According to r2SCAN+SOC, the (112̄0) facet of LaZnAsN (R3m) (slab thickness = 5.9 Å) (remark: doubtful: it includes the strain energy of another functional's geometry) has a surface energy γ of 0.84 J/m^2.